We ran rev-vdW-DF2 on Nb in place of one Ru atom 2.3 Å below the Ru(10-11) surface (remark: this method missed its lab check on pure metals) and found that its substitution energy (Nb taken from solid Nb, Ru returned to solid Ru) is -0.87 eV and its segregation energy (from the like site 4.4 Å deep, negative if this site is favored) is -0.28 eV.
We ran BEEF-vdW on rescaled rev-vdW-DF2 geometries on the Sn_Si defect 0.4 Å beneath the Sc-terminated (010) surface of ScSi (axes c < a < b) (remark: the same calculation in rev-vdW-DF2 missed its lab check on pure metals) and found that its substitution energy (Sn taken from solid α-Sn, Si returned to solid Si) is 0.54 eV.
We ran r2SCAN+rVV10 on rescaled rev-vdW-DF2 geometries on Zr in place of one Ti atom 2.2 Å below the Ti(0001) surface (remark: the same calculation in rev-vdW-DF2 missed its lab check on pure metals; magnetic, but relaxed without spin) and found that its substitution energy (Zr taken from solid Zr, Ti returned to solid Ti) is 0.27 eV and its segregation energy (from the like site 4.5 Å deep, negative if this site is favored) is 0.05 eV.
We ran rev-vdW-DF2 on Ni in place of one Mo atom 4.6 Å below the Si-terminated hexagonal MoSi2(10-11) surface (remark: this method missed its lab check on pure metals) and found that its substitution energy (Ni taken from ferromagnetic solid Ni, Mo returned to solid Mo) is 1.62 eV.
We ran r2SCAN+rVV10 on rescaled rev-vdW-DF2 geometries on the N-terminated (10$\bar{1}$1) surface of epsilon-phase TaN containing one Ti-on-Ta point defect at a depth of 0.6 Å (remark: the same calculation in rev-vdW-DF2 missed its lab check on pure metals) and found that its substitution energy (Ti taken from solid Ti, Ta returned to solid Ta) is -1.32 eV and its segregation energy (from the like site 3.7 Å deep, negative if this site is favored) is -0.24 eV.